First-principles data

Ga(010)–single-layer GeSe interface
functional: r²SCAN+rVV10 with HSE06 band edges
remark: the sheet didn't stay whole; this method failed a lab check: a barrier's change between two contacts, against spectra
n-type barrier height: 0.971 eV
p-type barrier height: 0.899 eV

Tl(0001)–single-layer MoTe2 interface
functional: r²SCAN+rVV10 with HSE06 band edges
remark: this method failed a lab check: a barrier's change between two contacts, against spectra
n-type barrier height: 0.404 eV
p-type barrier height: 0.972 eV

ZrSi2/SiGe(110) Schottky junction
functional: r²SCAN with HSE06 band edges
n-type barrier height: 0.653 eV
p-type barrier height: 0.382 eV

HfSi2/GaSb(001) Schottky junction
functional: r²SCAN with HSE06 band edges
remark: this method failed a lab check: a barrier's change between two contacts on one III–V crystal; this method failed a lab check: a barrier's change between two nitrides or other such compounds on Si or Ge
n-type barrier height: 0.199 eV
p-type barrier height: 0.338 eV

I4/mmm TiAl3(112) on Cmc21 Ge2ON2(110)
functional: r²SCAN+rVV10 with HSE06 band edges
remark: this method failed a lab check: a barrier's change between two metals on one substrate
n-type barrier height: 0.983 eV
p-type barrier height: 3.48 eV

film of cubic Ca(100) on orthorhombic Ca2Sn(001)
functional: r²SCAN+rVV10 with HSE06 band edges
remark: this method failed a lab check: a barrier's change between two metals on one substrate
n-type barrier height: 0.386 eV
p-type barrier height: -0.00631 eV

K/ZnTe(001) Schottky junction
functional: r²SCAN with HSE06 band edges
remark: this method failed a lab check: a barrier's change between two contacts on one III–V crystal; this method failed a lab check: a barrier's change between two nitrides or other such compounds on Si or Ge
n-type barrier height: 1.33 eV
p-type barrier height: 0.629 eV

film of cubic SrMg(100) on orthorhombic YF3(010)
functional: r²SCAN+rVV10 with HSE06 band edges
remark: this method failed a lab check: a barrier's change between two metals on one substrate
n-type barrier height: 1.90 eV
p-type barrier height: 8.42 eV